First-principles data

crystal; symmetry; theory; remark; conduction-band effective mass [mₑ]
K2PdCd2Cl8; C2/m; GGA-PBEsol; doubtful; 2.73